Crystal, Case, Method, Remark, "Ea,des of the gaseous product at 400 °C (Arrhenius) [eV]", log10[k_des(product) (s⁻¹)] at 400 °C
bare amorphous HfO2, "reaction [C6H6N]* + MoO2Cl2 → Cl* + [C6H6N]MoO2Cl at a full inhibitor layer of aniline (bound by aniline → C6H6N* + H*; 1.7 per nm²), 1.19 nm² cell, gas at 10 Pa", transition-state theory on HSE06-D3(BJ)//r2SCAN+rVV10, not checked against measurements; one patch of a glass that a learned potential made; with estimated vibrations, 0.84, 11.8